* aqueous half-reaction [IrCl6]²⁻ + e⁻ ⇌ [IrCl6]³⁻: r2SCAN-D4/SMD//B3LYP-D4 with 12 explicit outer waters (remark: the method's mean absolute error on like measurements is 0.30 V) standard reduction potential vs. SHE 0.71 V
* aqueous half-reaction [MoOF3(OH)(H2O)]⁻ + H⁺ + e⁻ ⇌ [MoF3(OH)2(H2O)]⁻: ωB97M-V/SMD//B3LYP-D4 with no outer waters (remark: this method missed its lab check; the method's mean absolute error on like measurements is 0.49 V) standard reduction potential vs. SHE -0.34 V